{"formula": "amorphous In-Ga-Zn oxide (In:Ga:Zn = 4:2:3)", "case": "In atom (neighbours O at 2.08, 2.10, 2.11 and 2.13 Å; nearest metal Zn at 3.02 Å; 4.91 Å from the defect) at an O vacancy (charge +1; the missing O was bonded to 2 In and 2 Zn; nearest metals In at 1.9 Å, Zn at 2.2 Å, In at 2.3 Å, Zn at 2.6 Å and In at 3.4 Å)", "xc": "LAK on r²SCAN geometries", "remark": "not checked against measurements; a learned potential made the glass; the isotropic part lacks core polarization; this form is never the stable one in HSE06", "a_iso(¹¹⁵In) [MHz]": 32.9, "¹¹⁵In HFCC (smallest-magnitude principal component) [MHz]": 31.9, "principal ¹¹⁵In hyperfine coupling constant of intermediate magnitude [MHz]": 31.9, "largest-magnitude principal value of the ¹¹⁵In hyperfine tensor [MHz]": 34.9}
{"formula": "transition state of the gas-phase silylation Pt(MeCp)(CH3)3 + Si2H6 → Pt(MeCp)(SiH3)(CH3)2 + SiH3CH3", "case": "singlet-state reaction", "xc": "ωB97X-D3(BJ)", "length of the Pt-C bond being cleaved [angstrom]": 2.22, "Mayer bond order (MBO) of the Pt–C bond being broken": 0.64, "breaking-bond distance r(Si–Si) [angstrom]": 2.75, "Mayer bond order of the breaking Si-Si bond": 0.39, "Pt···Si separation in the nascent bond [angstrom]": 2.46, "BO_Mayer(Pt–Si) of the forming bond": 0.61}
{"formula": "corundum (aluminium oxide)", "case": "gold interstitial (Au_i), using elemental reference phases for the atomic chemical potentials", "xc": "hybrid DFT (HSE06)", "remark": "a lower state may be missing; not checked against measurements", "defect formation energy at the valence band maximum (q = -1) [eV]": 18.52}
{"formula": "methylated a-SiO2 slab modeling SiOCH, bearing 2.8 Si-CH3 groups and 1.4 OH groups per nm²", "case": "reaction O-H* + Ta(NtBu)(NMe2)3 → O-Ta(NHtBu)(NMe2)3* (Ta(NtBu)(NMe2)3 = (tert-butylimido)tris(dimethylamido)tantalum), 1.45 nm² supercell", "xc": "optB88-vdW//r²SCAN+rVV10", "remark": "r2SCAN+rVV10 missed its lab check on barriers; one patch of a glass that a learned potential made; the slab may have a lower form", "energy barrier with respect to the adsorbed state [eV]": 0.19, "ΔE‡ relative to the separated reactants [eV]": -1.09}
{"formula": "hydroxylated m-HfO2(-111) slab with 2.3 singly coordinated and 2.3 bridge-bonded OH groups per nm² of surface", "case": "Hf atom (in C6H15HfN2; bonded to 2 N and C, and to 2 O of the surface) of the adsorbed product of the step O-Hf(NEtMe)3* → O-Hf(NEtMe)(NMeCHMe)* + HNEtMe (earlier: Hf(NEtMe)4 binds at O-H and loses NEtMe as HNEtMe), adsorbed at an areal density of 0.76/nm²", "xc": "PBEsol ΔSCF on r²SCAN+rVV10 geometries", "remark": "not checked against measurements; the product may have lower forms; less sure for a transition metal in a compound", "Hf 4f7/2 XPS chemical shift vs. Hf bonded to 4 N in TEMAHf vapor [eV]": 0.32}
{"formula": "amorphous InGaZnO4 cooled from the melt at 3 K/ps", "case": "O atom (bonded to 3 In; 3.68 Å from the defect) at an O vacancy (charge 0; the missing O was bonded to 1 In, 1 Ga and 1 Zn; nearest metals Ga at 1.5 Å, Zn at 1.8 Å, In at 1.8 Å, In at 3.4 Å and Zn at 3.4 Å)", "xc": "DFT (r2SCAN)", "remark": "such values missed their lab check; a learned potential made the glass", "¹⁷O quadrupolar coupling constant C_Q [MHz]": 4.06, "asymmetry parameter of the nuclear quadrupole interaction": 0.42}
{"formula": "gaseous InMe(SiMe3)⁺", "case": "singlet, cation of: methyl(trimethylsilyl)indium", "xc": "ωB97X-D3(BJ)", "In–C interatomic distance (central atom to ligand) [angstrom]": 2.101, "distance between the indium and silicon atoms [angstrom]": 2.568, "C-In-Si bond angle [°]": 180}
{"formula": "amorphous Si3N4 surface with 4.3 NH2 nm⁻² and 4.3 NH nm⁻²", "case": "bis(ethylcyclopentadienyl)ruthenium adsorbed on a full inhibitor layer of acetylacetone (enol) (bound by Hacac + NH2* → C5H7O2* + NH3; 3.4 per nm²), 1.16 nm² periodic slab, gas held at 10 Pa", "xc": "transition-state theory on optB88-vdW//r²SCAN+rVV10", "remark": "not checked against measurements; one patch of a glass that a learned potential made; the slab has a lower form; with estimated vibrations", "log10 of the equilibrium fractional coverage of the molecular (non-dissociated) precursor state at 250 °C, ignoring its reactions": -6.0}
{"formula": "surface reaction CH2C(C)C(CH2)CH2(ads) + O(ads) → CH2C(C)C(CH)CH2(ads) + OH(ads) on Ru(10-15)", "xc": "RPBE//rev-vdW-DF2", "reaction barrier referenced to the separately adsorbed reactants [eV]": 1.98}
{"formula": "a regular Hf-O bond near the interface of HfO2 on Si(001)", "case": "1.7 Å into the amorphous HfO2 from interface 1, the upper (001) face of Si against HfO2, total charge 0, reaction: among the atoms of Hf-O + H2, a step that breaks Si-O and H-H and forms Si-H, O-Hf and O-H", "xc": "RPBE", "remark": "one path at one site in one model; a more direct path may be much lower; an end point may not be fully relaxed; more than one step, with one saddle converged; the path dips below its start; not checked against measurements", "forward activation energy [eV]": 2.18}
{"formula": "4H-carborundum", "sg": "P63mc", "case": "copper substituting for silicon (Cu_Si), at a hexagonal (h) Si lattice site, total spin moment 2 μB in the -1 charge state and 1 μB in the -2 charge state", "xc": "HSE06 + one-dimensional multiphonon theory", "remark": "from an extrapolated curve; other routes probably dominate; such values missed their lab check badly, and real capture can be far faster", "hole-capture cross section of the -2 charge state at 150 K, direct multiphonon process [cm²]": 2.3e-23, "hole-capture cross section of the -2 charge state at 450 K, direct multiphonon process [cm²]": 8.2e-23, "nonradiative hole capture coefficient at 300 K, direct multiphonon emission, for a centre initially in charge state -2 [cm³/s]": 2.7e-16, "Ea of the hole-capture cross-section σp(T) around 300 K (initial charge state q = -2) [eV]": 0.04}
{"formula": "SiBr3Cl(ads) → SiBr2Cl(ads) + Br(ads) on TiSi(210) (Si termination, b < c < a setting)", "xc": "harmonic transition-state theory on rev-vdW-DF2", "remark": "this method missed its lab check on barriers; the saddle is mainly another motion than the bond's breaking", "log10 of the forward rate constant in s⁻¹ at 200 °C": 10.3, "log10 of the forward rate constant in s⁻¹ at 300 °C": 10.7, "log10 of the forward rate constant in s⁻¹ at 400 °C": 11.0, "common logarithm of the rate constant of the back reaction in s⁻¹ per site, at 300 °C and unit coverages": -7.2, "common logarithm of the reaction probability per molecule striking the surface from the gas at 300 °C": -0.3}
{"formula": "Y–Si co-doped polar o-phase HfO2 (Pca2_1) with Y on 12.5% and Si on 6.25% of cation sites, compensated by vacancies on 3.12% of O sites", "case": "stress-free, Hf26Y4Si2O62 SQS supercell, one configuration", "xc": "r²SCAN+rVV10", "remark": "not checked against measurements; the polar phase is strongly distorted", "Hill average of the bulk modulus, KH [GPa]": 161, "VRH shear modulus [GPa]": 83}
{"formula": "Y-substituted wurtzite GaN (33.3% cation-site substitution)", "case": "(0001) film, -2% biaxial strain, one Ga32Y16N48 SQS", "xc": "DFT (PBEsol)", "remark": "the same calculation in r2SCAN+rVV10 missed its lab check", "ε∞,⊥": 6.53, "high-frequency relative permittivity ε∞ along c": 6.63}
{"formula": "O-site N in amorphous In-Ga mixed oxide ([In]:[Ga] = 1:1)", "case": "on a fourfold-coordinated O site with Ga (1.82, 2.01 Å) and In (2.16, 2.20 Å) neighbors in the defect-free host", "xc": "HISS", "remark": "a learned potential made the glass; not checked against measurements, and a related check on crystals missed; a single hole may be bound too weakly; one site in one model", "transition level ε(+1/0) measured down from the CBM [eV]": 0.07, "transition level ε(+1/0) measured from the VBM [eV]": 3.50}
{"formula": "a-In-Ga-O (cation ratio In:Ga = 1:2)", "case": "O atom (bonded to 2 In and 1 Ga; 3.06 Å from the defect) at interstitial H (charge -1; as H on metal; nearest metals Ga at 1.5 Å, Ga at 2.2 Å, Ga at 2.8 Å, Ga at 3.1 Å and Ga at 3.7 Å)", "xc": "HSE06 on r²SCAN geometries", "remark": "such values missed their lab check; a learned potential made the glass; usually not the lowest form at this charge; includes a lasting rearrangement of the glass", "¹⁷O quadrupolar coupling constant C_Q [MHz]": 5.60}
{"formula": "one N atom replacing one O atom in amorphous In-Ga-Zn oxide (In:Ga:Zn atomic ratio 2:1:3)", "case": "first shell of the O site before the defect is introduced: Zn at 1.89 Å, In at 2.05 and 2.12 Å", "xc": "HISS", "remark": "a learned potential made the glass; not checked against measurements, and a related check on crystals missed; a single hole may be bound too weakly; one site in one model", "defect correlation energy U_eff [eV]": 0.88}
{"formula": "single C adsorbate per surface cell on the (010) surface of MnP-type PtSi", "case": "simulation cell covering 134 Å² of surface", "xc": "DFT (r2SCAN)", "average interfacial Pt-C bond length (added atoms to substrate) [angstrom]": 2.31, "average interfacial Si-C bond length (added atoms to substrate) [angstrom]": 1.82}
{"formula": "α-moly disilicide", "sg": "I4/mmm", "case": "silver substituting for molybdenum (Ag_Mo)", "xc": "DFT (PBEsol)", "remark": "not checked against measurements", "formation energy relative to the unstrained crystal at -1.5% hydrostatic volume strain [meV]": 116, "formation energy relative to the unstrained crystal at +1.5% hydrostatic volume strain [meV]": -118, "change in defect formation energy at -2% biaxial strain in the (001) plane [meV]": 293, "change in defect formation energy at +2% biaxial strain in the (001) plane [meV]": -356, "ΔE^f (σ ∥ [100], ε = -1%) [meV]": 52, "ΔE^f (σ ∥ [100], ε = +1%) [meV]": -69}
{"formula": "P42/nmc tetragonal HfO2:(Sc,F), Sc on 6.25% of cation sites, F on 3.12% of anion sites", "case": "stress-free, Hf30Sc2O62F2 SQS supercell, one configuration", "xc": "DFT (PBEsol)", "remark": "not checked against measurements", "pseudocubic short-axis length [angstrom]": 5.051, "intermediate pseudocubic lattice constant [angstrom]": 5.054, "largest pseudocubic lattice parameter [angstrom]": 5.174}
{"formula": "gas-phase ligand exchange SiH3N(CH3)2 + AlI3 → SiH3I + Al(N(CH3)2)I2", "xc": "collision-limit rate theory on PBE0-D3(BJ)//ωB97X-D3(BJ)", "remark": "not checked against measurements; no saddle was found, and the real rate may be far lower; the pair may be trapped as a complex", "upper-bound log₁₀[k∞(100 °C)/(cm³ molec⁻¹ s⁻¹)]": -12.0, "upper-bound log₁₀[k∞(200 °C)/(cm³ molec⁻¹ s⁻¹)]": -11.5, "upper-bound log₁₀[k∞(300 °C)/(cm³ molec⁻¹ s⁻¹)]": -11.2, "upper-bound log₁₀[k∞(400 °C)/(cm³ molec⁻¹ s⁻¹)]": -11.0}
{"formula": "distorted cubic TaN(100) without adsorbates", "case": "C atom (bonded to 3 H and O) of intact adsorbed MeOH, adsorbed at an areal density of 0.65/nm²", "xc": "r²SCAN+rVV10", "remark": "the thin slab distorts; the surface is metastable, as it has a lower form", "length of the C–H bond [angstrom]": 1.09, "length of the C–O bond [angstrom]": 1.44, "height relative to the topmost heavy atom of the surface before adsorption [angstrom]": 2.4}
{"formula": "clean Mo(110) surface", "case": "C atom (bonded to O and Mo; one of 3 alike) of intact adsorbed Mo(CO)6, adsorbed at an areal density of 0.89/nm²", "xc": "r²SCAN ΔSCF on r²SCAN+rVV10 geometries", "remark": "its lab check passed, but had no case like this; partly dissociated, with a bond stretched by over 18%", "binding energy of the C 1s photoemission line (zero at the Fermi level, calibrated using one measured line) [eV]": 286.03}
{"formula": "bare Cu(111)", "case": "reaction HfCp(NMe2)3 → Hf(C5H5)(NMe2)2* + NMe2* (HfCp(NMe2)3 = (cyclopentadienyl)tris(dimethylamido)hafnium) at a full inhibitor layer of pyridine (bound by pyridine → C5H4N* + ½ H2; 4.7 per nm²), 1.48 nm² cell", "xc": "rev-vdW-DF2//r²SCAN+rVV10", "remark": "not checked against measurements; a surface atom is drawn up, over an unknown barrier; from a constrained structure, not a true saddle", "ΔE‡ relative to the separated reactants [eV]": 2.89, "energy barrier with respect to the adsorbed state [eV]": 3.44, "shift of the transition-state energy by the inhibitor, inhibited less uninhibited surface, each at its best site [eV]": 3.08}
{"formula": "Lu3BC3", "sg": "Cmcm", "case": "structure optimized with r2SCAN, axes chosen so that c > b > a", "xc": "r²SCAN+SOC + Boltzmann transport with a constant mean free path", "remark": "not checked against measurements", "[ρ(B) − ρ(0)]/ρ(0) (orbital, B ⊥ J, mean of three axes, Bλ = 100 T nm) [%]": 0.99, "[ρ(B) − ρ(0)]/ρ(0) (orbital, B ⊥ J, mean of three axes, Bλ = 1000 T nm) [%]": 37, "orbital Δρ∥/ρ0 averaged over three axes at Bℓ = 100 T·nm [%]": 0.11, "orbital Δρ∥/ρ0 averaged over three axes at Bℓ = 1000 T·nm [%]": 1.5}
{"formula": "gas-phase dissociative electron attachment e⁻ + InH2(OiPr) → InH2 + OiPr⁻", "xc": "PBE0-D3(BJ)//ωB97X-D3(BJ)", "remark": "not checked against measurements", "thermodynamic threshold (T = 0 K) [eV]": 1.58}
{"formula": "Hf_Al defect in the topmost plane of the Al-terminated (100) surface of RuAl", "xc": "BEEF-vdW on rescaled rev-vdW-DF2 geometries", "remark": "the same calculation in rev-vdW-DF2 missed its lab check on pure metals", "ΔE_sub (Hf from Hf(s), Al to Al(s)) [eV]": -0.05, "energy change on moving the impurity to this site from an equivalent site 5.8 Å below the surface [eV]": 0.33}
{"formula": "the reaction NH2* → NH* + H* on Mo/N-terminated β-Mo2N(001)", "xc": "optB88-vdW//rev-vdW-DF2", "remark": "the same calculation in rev-vdW-DF2 missed its lab check", "forward barrier Ea,fwd, referenced to the adsorbed reactant [eV]": 1.15}
{"formula": "the gas-phase dissociative electron attachment e⁻ + BMe(NMe2)2 → BMe(NMe2)⁻ + NMe2", "xc": "B2GP-PLYP-D3(BJ)//ωB97X-D3(BJ)", "remark": "not checked against measurements", "thermodynamic threshold (T = 0 K) [eV]": 4.79}
{"formula": "Sc-substituted wurtzite GaN (8.33% cation-site substitution)", "case": "(0001) film, -2% biaxial strain, one Ga44Sc4N48 SQS", "xc": "DFT (r2SCAN)", "remark": "not checked against measurements", "stiffened longitudinal acoustic velocity along c [km s⁻¹]": 8.15}
{"formula": "Si dangling bond back-bonded to three C atoms near the interface of SiO2 on the polar faces of 4H-SiC (model 3)", "case": "0.6 Å into the 4H-SiC from interface 1, the Si face, (0001), of 4H-SiC against SiO2, total charge +1, reaction: Si-H + H on an anion → bare Si + H2", "xc": "HSE06 + transition-state theory with a kT/h prefactor", "remark": "one path at one site in one model; the reactants have a lower arrangement; this method missed its lab check", "order of magnitude, log10(k/s⁻¹), of the forward rate with zero-point vibrational energy correction at 125 °C": 4.9, "order of magnitude, log10(k/s⁻¹), of the forward rate with zero-point vibrational energy correction at 400 °C": 8.4}
{"formula": "Sn-alloyed polar Pca2₁ ZrO2 with Sn on 3.12% of cation sites", "case": "zero external stress, single Zr31SnO64 SQS cell, lowest-lying free (unconstrained) switching path found, 32-f.u. cell", "xc": "DFT (LDA)", "remark": "not checked against measurements", "barrier height for polarization switching [meV per formula unit]": 35.9}